Computed values

Compound & Symmetry & Method & Result \\
\hline
LaSi$_{2}$ & C2/m & r2SCAN & mean Bader charge on lanthanum atoms 1.32 e; mean Bader charge on silicon atoms -0.66 e \\
CsNaPtBr$_{6}$ & P312 & r2SCAN+rVV10 & mean Bader charge on cesium atoms 0.88 e; mean Bader charge on sodium atoms 0.86 e; mean Bader charge on platinum atoms 0.71 e; mean Bader charge on bromine atoms -0.41 e \\
ScCo4B & P6/mmm & r2SCAN & mean Bader charge on scandium atoms 1.63 e; mean Bader charge on cobalt atoms -0.28 e; mean Bader charge on boron atoms -0.50 e \\
CrSb$_{2}$Se$_{4}$ & C2/m & r2SCAN+rVV10 & mean Bader charge on chromium atoms 1.13 e; mean Bader charge on antimony atoms 0.99 e; mean Bader charge on selenium atoms -0.78 e \\
beta-NdIr$_{2}$Si$_{2}$ & - & r2SCAN & mean Bader charge on neodymium atoms 1.66 e; mean Bader charge on iridium atoms -1.80 e; mean Bader charge on silicon atoms 0.96 e \\
LaCrB4 & #55 & r2SCAN & mean Bader charge on lanthanum atoms 1.55 e; mean Bader charge on chromium atoms 0.91 e; mean Bader charge on boron atoms -0.62 e \\
Ba$_{6}$BiSe$_{2}$I$_{3}$ & C2/m & r2SCAN+rVV10 & mean Bader charge on barium atoms 1.29 e; mean Bader charge on bismuth atoms -1.86 e; mean Bader charge on selenium atoms -1.54 e; mean Bader charge on iodine atoms -0.93 e \\
Sc$_{6}$Co$_{2}$In & Immm & r2SCAN & mean Bader charge on scandium atoms 1.12 e; mean Bader charge on cobalt atoms -2.17 e; mean Bader charge on indium atoms -2.38 e \\
YMgPt4Ga2 & R-3m & r2SCAN & mean Bader charge on yttrium atoms 1.87 e; mean Bader charge on magnesium atoms 1.63 e; mean Bader charge on platinum atoms -1.22 e; mean Bader charge on gallium atoms 0.70 e \\
Sr$_{3}$Rh$_{2}$Ga$_{2}$ & Pbcm & r2SCAN & mean Bader charge on strontium atoms 1.26 e; mean Bader charge on rhodium atoms -1.34 e; mean Bader charge on gallium atoms -0.55 e \\
Y$_{3}$AlN & Cmcm & r2SCAN & mean Bader charge on yttrium atoms 1.39 e; mean Bader charge on aluminum atoms -2.11 e; mean Bader charge on nitrogen atoms -2.05 e \\
Tl$_{2}$HgSnS$_{4}$ & I-42m & r2SCAN+rVV10 & mean Bader charge on thallium atoms 0.63 e; mean Bader charge on mercury atoms 0.57 e; mean Bader charge on tin atoms 1.58 e; mean Bader charge on sulfur atoms -0.85 e \\